Relaxed structures from a DFT study of Ni on Si's site at the C core of the 90° Shockley partial in SiC (F-43m)

They can include metastable forms and reference structures, such as a clean host or a free molecule. Learned potentials proposed many of the starting structures, and made any amorphous part.

The defect in the perfect supercell (C288NiSi287, charge +2), relaxed in r2SCAN:
576
Lattice="16.0065 -15.0911 0 16.0065 15.0911 0 0 0 12.3218" pbc="T T T"
C 16.008 -13.204 0
Si 17.788 -12.575 0
C 12.45 -10.691 0
C 17.787 -10.688 0
Si 14.229 -10.06 0
Si 19.564 -10.062 0.001
C 8.893 -8.176 0
C 14.229 -8.175 0
C 19.567 -8.173 -0.001
Si 10.672 -7.546 0
Si 16.006 -7.545 0
Si 21.341 -7.549 0.004
C 10.671 -5.66 0
C 16.008 -5.659 0
Si 7.115 -5.032 0
Si 12.449 -5.031 0
Si 17.782 -5.028 0
Si 23.117 -5.01 0.031
C 7.114 -3.145 0
C 12.45 -3.145 0
C 17.785 -3.143 0
C 23.114 -3.139 0.003
C 28.463 -3.139 0.004
Si 3.561 -2.515 0
Si 8.893 -2.518 0
Si 14.226 -2.516 0
Si 19.557 -2.511 0.001
Si 24.88 -2.518 0.03
C 3.558 -0.629 0
C 8.893 -0.63 0
C 14.227 -0.629 0
C 19.562 -0.628 0
C 30.237 -0.627 0.001
Si 0.007 0.004 0.001
Si 5.337 -0.003 0
Si 10.671 -0.005 0
Si 16.005 0 0
Si 21.336 0.005 0.001
Si 26.681 0.002 0.004
C 5.336 1.886 0
C 10.671 1.885 0
C 16.006 1.887 0
C 21.341 1.887 0
C 26.678 1.884 -0.001
Si 7.113 2.507 0.001
Si 12.45 2.508 0
Si 17.784 2.516 0
Si 23.118 2.517 0
Si 28.458 2.517 0.001
C 7.113 4.399 0.001
C 12.45 4.4 0.001
C 17.784 4.402 0
C 23.121 4.4 0
Si 8.89 5.011 0.003
Si 14.231 5.026 0
Si 19.564 5.031 0
Si 24.899 5.03 0
C 8.89 6.909 0.004
C 14.227 6.917 0
C 19.563 6.917 0
Si 16.012 7.544 0
Si 21.343 7.545 0
C 10.684 9.423 0.018
C 16.008 9.432 0.001
C 21.342 9.431 0
Si 17.792 10.062 0
C 17.786 11.948 0
Si 14.245 12.585 0.003
Si 15.12 -12.574 1.541
C 15.118 -10.689 1.54
C 20.453 -10.69 1.54
Si 11.561 -10.06 1.54
Si 16.896 -10.06 1.541
C 11.561 -8.175 1.54
C 16.898 -8.174 1.54
C 22.232 -8.175 1.541
Si 8.004 -7.546 1.54
Si 13.339 -7.545 1.54
Si 18.673 -7.546 1.541
C 8.003 -5.661 1.54
C 13.34 -5.66 1.54
C 18.677 -5.659 1.538
C 24.006 -5.661 1.546
Si 9.782 -5.032 1.54
Si 15.116 -5.03 1.54
Si 20.448 -5.025 1.547
C 4.446 -3.145 1.54
C 9.782 -3.145 1.54
C 15.117 -3.144 1.54
C 20.451 -3.143 1.541
C 25.789 -3.139 1.546
Si 6.226 -2.517 1.54
Si 11.56 -2.517 1.54
Si 16.892 -2.514 1.54
Si 22.218 -2.506 1.55
Si 27.572 -2.507 1.546
C 0.89 -0.628 1.54
C 6.225 -0.63 1.54
C 11.56 -0.629 1.54
C 16.895 -0.628 1.54
C 22.23 -0.627 1.541
C 27.568 -0.629 1.541
Si 2.671 0 1.54
Si 8.003 -0.004 1.54
Si 13.338 -0.002 1.54
Si 18.67 0.003 1.54
Si 24.004 0.003 1.547
Si 29.35 0.005 1.542
C 2.668 1.887 1.54
C 8.003 1.885 1.54
C 13.338 1.887 1.541
C 18.673 1.887 1.54
C 24.011 1.884 1.538
C 29.346 1.887 1.54
Si 4.447 2.513 1.541
Si 9.781 2.507 1.541
Si 15.117 2.514 1.54
Si 20.45 2.518 1.54
Si 25.789 2.517 1.541
C 9.781 4.399 1.541
C 15.116 4.403 1.541
C 20.452 4.402 1.54
C 25.789 4.4 1.54
Si 6.222 5.025 1.542
Si 11.557 5.019 1.537
Si 16.897 5.03 1.54
Si 22.231 5.031 1.54
C 11.559 6.923 1.54
C 16.894 6.917 1.541
C 22.231 6.916 1.54
Si 7.997 7.538 1.546
Si 13.342 7.543 1.537
Si 18.676 7.546 1.54
C 13.332 9.432 1.54
C 18.674 9.432 1.541
Si 15.127 10.067 1.537
Si 20.456 10.06 1.54
C 15.119 11.949 1.541
Si 16.903 12.579 1.541
Si 25.76 -5.01 1.556
C 16.007 -13.204 3.08
Si 17.786 -12.576 3.081
C 12.451 -10.69 3.08
C 17.786 -10.69 3.08
Si 14.229 -10.06 3.08
Si 19.562 -10.063 3.081
C 8.893 -8.176 3.08
C 14.229 -8.174 3.08
C 19.564 -8.175 3.08
Si 10.672 -7.546 3.08
Si 16.006 -7.545 3.08
Si 21.337 -7.548 3.082
C 10.672 -5.66 3.08
C 16.008 -5.659 3.079
C 21.34 -5.659 3.081
Si 7.115 -5.032 3.08
Si 12.45 -5.031 3.08
Si 17.783 -5.029 3.081
Si 23.109 -5.027 3.09
C 7.114 -3.145 3.08
C 12.45 -3.144 3.08
C 17.784 -3.143 3.08
C 23.119 -3.143 3.081
C 28.456 -3.142 3.08
Si 3.56 -2.515 3.08
Si 8.893 -2.518 3.08
Si 14.226 -2.515 3.08
Si 19.557 -2.511 3.082
Si 24.892 -2.505 3.09
C 3.557 -0.629 3.08
C 8.893 -0.63 3.08
C 14.227 -0.628 3.081
C 19.562 -0.628 3.08
C 24.899 -0.627 3.081
C 30.235 -0.628 3.08
Si 0.004 0.003 3.081
Si 5.337 -0.002 3.08
Si 10.671 -0.004 3.08
Si 16.004 0.001 3.08
Si 21.336 0.005 3.082
Si 26.679 0.006 3.082
C 5.335 1.886 3.08
C 10.67 1.886 3.081
C 16.005 1.888 3.081
C 21.341 1.887 3.08
C 26.678 1.886 3.08
Si 7.113 2.51 3.081
Si 12.448 2.512 3.079
Si 17.784 2.516 3.08
Si 23.119 2.517 3.081
Si 28.458 2.518 3.081
C 7.114 4.401 3.08
C 12.447 4.406 3.08
C 17.784 4.403 3.081
C 23.121 4.4 3.079
Si 8.89 5.024 3.082
Si 14.228 5.029 3.08
Si 19.563 5.031 3.08
Si 24.9 5.031 3.08
C 8.891 6.917 3.08
C 14.224 6.92 3.08
C 19.562 6.917 3.081
Si 10.665 7.543 3.081
Si 16.008 7.546 3.08
Si 21.343 7.545 3.08
C 10.672 9.431 3.078
C 16.001 9.432 3.08
C 21.341 9.431 3.081
Si 12.45 10.068 3.081
Si 17.788 10.063 3.079
C 17.785 11.947 3.081
Si 14.233 12.581 3.082
Si 15.119 -12.574 4.62
C 15.118 -10.689 4.62
C 20.453 -10.69 4.62
Si 11.562 -10.059 4.621
Si 16.896 -10.061 4.62
C 11.562 -8.175 4.62
C 16.896 -8.174 4.62
C 22.231 -8.175 4.62
Si 8.004 -7.546 4.62
Si 13.339 -7.545 4.62
Si 18.672 -7.547 4.621
C 8.004 -5.661 4.62
C 13.34 -5.66 4.62
C 18.674 -5.659 4.621
C 24.008 -5.659 4.62
Si 9.783 -5.032 4.62
Si 15.117 -5.03 4.62
Si 20.445 -5.028 4.62
Si 25.775 -5.021 4.621
C 4.446 -3.145 4.62
C 9.782 -3.145 4.62
C 15.117 -3.144 4.62
C 20.451 -3.143 4.621
C 25.788 -3.142 4.62
Si 6.226 -2.517 4.62
Si 11.56 -2.517 4.621
Si 16.892 -2.514 4.62
Si 22.223 -2.509 4.62
Si 27.569 -2.508 4.62
C 0.89 -0.628 4.62
C 6.225 -0.63 4.62
C 11.56 -0.629 4.621
C 16.895 -0.628 4.62
C 22.23 -0.627 4.621
C 27.567 -0.628 4.62
Si 2.67 0 4.621
Si 8.003 -0.004 4.62
Si 13.337 -0.001 4.62
Si 18.67 0.003 4.62
Si 24.006 0.007 4.62
Si 29.349 0.004 4.62
C 2.668 1.886 4.62
C 8.003 1.885 4.62
C 13.337 1.89 4.621
C 18.673 1.888 4.62
C 24.01 1.887 4.62
C 29.346 1.887 4.62
Si 4.446 2.513 4.62
Si 9.78 2.51 4.62
Si 15.117 2.515 4.621
Si 20.451 2.518 4.62
Si 25.789 2.519 4.62
C 9.78 4.402 4.621
C 15.115 4.404 4.621
C 20.452 4.402 4.62
C 25.789 4.401 4.621
Si 6.222 5.026 4.62
Si 11.557 5.028 4.621
Si 16.896 5.03 4.621
Si 22.231 5.03 4.62
C 11.557 6.92 4.621
C 16.893 6.918 4.621
C 22.232 6.915 4.621
Si 7.998 7.542 4.621
Si 13.338 7.546 4.621
Si 18.675 7.546 4.62
C 13.334 9.434 4.621
C 18.671 9.432 4.62
Si 15.119 10.065 4.621
Si 20.454 10.061 4.62
C 15.117 11.948 4.621
Si 16.9 12.578 4.62
C 16.007 -13.204 6.161
Si 17.786 -12.576 6.16
C 12.451 -10.69 6.161
C 17.786 -10.69 6.161
Si 14.229 -10.059 6.161
Si 19.562 -10.063 6.16
C 8.893 -8.176 6.161
C 14.229 -8.174 6.161
C 19.564 -8.175 6.161
Si 10.672 -7.546 6.161
Si 16.006 -7.545 6.161
Si 21.337 -7.548 6.159
C 10.672 -5.66 6.161
C 16.008 -5.659 6.162
C 21.34 -5.659 6.16
Si 7.115 -5.032 6.16
Si 12.45 -5.031 6.161
Si 17.783 -5.029 6.16
Si 23.109 -5.027 6.151
C 7.114 -3.145 6.161
C 12.45 -3.145 6.161
C 17.784 -3.143 6.161
C 23.119 -3.143 6.16
C 28.456 -3.142 6.161
Si 3.56 -2.515 6.16
Si 8.893 -2.518 6.161
Si 14.226 -2.516 6.161
Si 19.557 -2.511 6.159
Si 24.892 -2.505 6.151
C 3.557 -0.629 6.161
C 8.893 -0.63 6.161
C 14.227 -0.628 6.16
C 19.562 -0.628 6.161
C 24.899 -0.627 6.16
C 30.235 -0.628 6.161
Si 0.004 0.003 6.16
Si 5.337 -0.002 6.16
Si 10.671 -0.004 6.161
Si 16.005 0 6.16
Si 21.336 0.005 6.159
Si 26.679 0.006 6.159
C 5.336 1.886 6.161
C 10.67 1.886 6.16
C 16.006 1.888 6.16
C 21.341 1.887 6.161
C 26.678 1.886 6.161
Si 7.113 2.51 6.16
Si 12.448 2.512 6.162
Si 17.784 2.516 6.161
Si 23.119 2.517 6.16
Si 28.458 2.518 6.16
C 7.114 4.401 6.161
C 12.447 4.407 6.161
C 17.784 4.403 6.16
C 23.121 4.4 6.162
Si 8.889 5.024 6.159
Si 14.228 5.029 6.161
Si 19.564 5.031 6.161
Si 24.9 5.031 6.161
C 8.891 6.916 6.161
C 14.224 6.92 6.162
C 19.562 6.917 6.16
Si 10.664 7.543 6.16
Si 16.008 7.546 6.161
Si 21.343 7.545 6.16
C 10.672 9.431 6.163
C 16.001 9.432 6.161
C 21.341 9.431 6.16
Si 12.45 10.068 6.16
Si 17.788 10.063 6.162
C 17.785 11.947 6.16
Si 14.233 12.581 6.159
Si 15.12 -12.574 7.7
C 15.119 -10.689 7.701
C 20.453 -10.69 7.701
Si 11.562 -10.06 7.701
Si 16.896 -10.06 7.701
C 11.561 -8.175 7.701
C 16.898 -8.174 7.702
C 22.232 -8.175 7.7
Si 8.004 -7.546 7.701
Si 13.339 -7.545 7.701
Si 18.673 -7.546 7.7
C 8.003 -5.661 7.701
C 13.34 -5.66 7.701
C 18.677 -5.659 7.703
C 24.005 -5.661 7.695
Si 9.782 -5.032 7.701
Si 15.116 -5.03 7.701
Si 20.448 -5.025 7.694
Si 25.76 -5.01 7.686
C 4.446 -3.145 7.701
C 9.782 -3.145 7.701
C 15.117 -3.144 7.701
C 20.45 -3.143 7.7
C 25.788 -3.139 7.695
Si 6.226 -2.517 7.701
Si 11.56 -2.518 7.701
Si 16.892 -2.514 7.701
Si 22.218 -2.506 7.692
Si 27.572 -2.506 7.695
C 0.89 -0.628 7.701
C 6.225 -0.63 7.701
C 11.56 -0.63 7.701
C 16.895 -0.628 7.701
C 22.229 -0.627 7.7
C 27.568 -0.629 7.7
Si 2.671 0 7.7
Si 8.003 -0.004 7.701
Si 13.338 -0.002 7.701
Si 18.67 0.003 7.701
Si 24.003 0.003 7.694
Si 29.35 0.005 7.699
C 2.668 1.887 7.701
C 8.003 1.885 7.701
C 13.338 1.887 7.7
C 18.673 1.887 7.701
C 24.011 1.884 7.703
C 29.346 1.887 7.701
Si 4.447 2.513 7.7
Si 9.781 2.507 7.7
Si 15.117 2.514 7.701
Si 20.45 2.518 7.701
Si 25.789 2.517 7.7
C 9.781 4.399 7.7
C 15.116 4.403 7.701
C 20.452 4.402 7.701
C 25.789 4.4 7.702
Si 6.222 5.025 7.699
Si 11.557 5.019 7.704
Si 16.897 5.03 7.701
Si 22.231 5.031 7.701
C 11.558 6.923 7.702
C 16.894 6.918 7.701
C 22.231 6.916 7.701
Si 7.997 7.538 7.695
Si 13.342 7.543 7.705
Si 18.676 7.546 7.701
C 13.332 9.432 7.702
C 18.674 9.432 7.7
Si 15.127 10.067 7.704
Si 20.456 10.06 7.701
C 15.119 11.949 7.7
Si 16.903 12.579 7.7
C 16.008 -13.204 9.241
Si 17.788 -12.575 9.241
C 12.45 -10.691 9.241
C 17.787 -10.688 9.241
Si 14.229 -10.06 9.241
Si 19.564 -10.062 9.24
C 8.893 -8.176 9.241
C 14.229 -8.175 9.241
C 19.567 -8.173 9.242
Si 10.672 -7.546 9.241
Si 16.006 -7.545 9.241
Si 21.341 -7.549 9.237
C 10.671 -5.66 9.241
C 16.008 -5.659 9.242
C 21.345 -5.66 9.245
Si 7.115 -5.032 9.241
Si 12.449 -5.031 9.241
Si 17.783 -5.028 9.241
Si 23.117 -5.011 9.21
C 7.114 -3.145 9.241
C 12.45 -3.145 9.241
C 17.785 -3.143 9.241
C 23.114 -3.139 9.238
C 28.463 -3.139 9.238
Si 3.561 -2.515 9.241
Si 8.893 -2.518 9.241
Si 14.226 -2.516 9.241
Si 19.557 -2.511 9.241
Si 24.88 -2.518 9.21
C 3.558 -0.629 9.241
C 8.893 -0.63 9.241
C 14.227 -0.629 9.241
C 19.562 -0.628 9.241
C 24.902 -0.631 9.245
C 30.237 -0.627 9.241
Si 0.007 0.004 9.241
Si 5.337 -0.003 9.241
Si 10.671 -0.005 9.241
Si 16.004 0 9.241
Si 21.336 0.005 9.24
Si 26.681 0.002 9.237
C 5.335 1.886 9.241
C 10.671 1.885 9.241
C 16.006 1.887 9.241
C 21.341 1.887 9.241
C 26.678 1.884 9.242
Si 7.113 2.507 9.241
Si 12.45 2.508 9.241
Si 17.784 2.516 9.241
Si 23.118 2.517 9.241
Si 28.458 2.517 9.24
C 7.113 4.399 9.241
C 12.45 4.4 9.241
C 17.784 4.402 9.241
C 23.121 4.4 9.242
Si 8.89 5.011 9.238
Si 14.231 5.026 9.241
Si 19.564 5.031 9.241
Si 24.899 5.03 9.241
C 8.89 6.909 9.237
C 14.227 6.917 9.242
C 19.563 6.917 9.241
Si 16.012 7.544 9.241
Si 21.343 7.545 9.241
C 10.682 9.424 9.224
C 16.008 9.432 9.241
C 21.342 9.431 9.241
Si 17.792 10.062 9.241
C 17.786 11.948 9.241
Si 14.245 12.585 9.238
Si 10.662 7.511 9.257
Si 12.479 10.081 9.257
Si 15.121 -12.575 10.781
C 15.118 -10.69 10.781
C 20.455 -10.686 10.781
Si 11.561 -10.061 10.781
Si 16.897 -10.061 10.781
C 11.561 -8.176 10.781
C 16.898 -8.174 10.781
C 22.232 -8.169 10.781
Si 8.004 -7.546 10.781
Si 13.339 -7.546 10.781
Si 18.674 -7.545 10.782
C 8.003 -5.661 10.781
C 13.34 -5.66 10.781
C 18.677 -5.659 10.782
C 23.987 -5.668 10.781
Si 9.782 -5.032 10.781
Si 15.116 -5.03 10.781
Si 20.449 -5.024 10.781
Ni 25.786 -5.027 10.782
C 4.447 -3.145 10.781
C 9.782 -3.145 10.781
C 15.117 -3.144 10.781
C 20.453 -3.143 10.781
C 25.789 -3.118 10.781
Si 6.227 -2.517 10.781
Si 11.56 -2.518 10.781
Si 16.892 -2.514 10.781
Si 22.22 -2.507 10.781
Si 27.605 -2.518 10.782
C 0.891 -0.627 10.781
C 6.225 -0.63 10.781
C 11.56 -0.63 10.781
C 16.895 -0.628 10.781
C 22.23 -0.629 10.781
C 27.563 -0.631 10.781
Si 2.672 0.001 10.781
Si 8.004 -0.005 10.781
Si 13.338 -0.003 10.781
Si 18.671 0.003 10.781
Si 24.003 0.002 10.781
Si 29.358 0.002 10.781
C 2.669 1.888 10.781
C 8.003 1.885 10.781
C 13.338 1.886 10.781
C 18.673 1.887 10.781
C 24.011 1.884 10.781
C 29.344 1.884 10.781
Si 4.448 2.512 10.781
Si 9.781 2.505 10.781
Si 15.117 2.513 10.782
Si 20.45 2.518 10.781
Si 25.789 2.516 10.781
C 9.781 4.4 10.781
C 15.117 4.402 10.782
C 20.452 4.402 10.781
C 25.789 4.399 10.781
Si 6.228 5.019 10.781
Si 11.564 5.012 10.781
Si 16.897 5.03 10.782
Si 22.231 5.031 10.781
C 11.565 6.909 10.782
C 16.895 6.917 10.782
C 22.231 6.916 10.781
Si 8.019 7.511 10.781
Si 13.348 7.539 10.782
Si 18.677 7.546 10.781
C 13.348 9.431 10.782
C 18.675 9.432 10.781
Si 15.136 10.064 10.782
Si 20.456 10.06 10.781
C 15.119 11.948 10.781
Si 16.905 12.579 10.781
C 21.346 -5.66 12.317
C 24.902 -0.631 12.317
Si 10.662 7.511 12.306
Si 12.479 10.081 12.306
